crystal	symmetry	case	functional	remark	calculated bandgap [eV]	measured
monoclinic Sn₂NbTe₄	#12	cell parameters taken from Ti₂NbTe₄	GGA-PBEsol	-	0.00	-
orthorhombic Sc₂S₃	#70	uniaxial ε_[001] = +1.6%, ε⊥ = 0	HSE06	-	2.01	unstrained Sc2S3 (Fddd): band gap 2.8 eV
rhombohedral Cd₅Hg₂Te₇	#160	+3% biaxial strain parallel to (0001)	vdW-DF-C09	doubtful: the gap is so narrow that the bands may be crossed or inverted	0.13	-
L10 NbIr	-	+2% axial strain in the [001] direction	SCAN	-	0.00	unstrained NbIr (phase not stated): band gap 0 eV (a metal, no gap)